Simulation summary

At the PBEsol+D3 level, CdMg2O4Zn [Amm2] shows a calculated widest band gap in the vicinity of the Fermi level of 1.490 eV and a calculated energy of the lowest unoccupied state relative to the highest occupied state of 1.490 eV.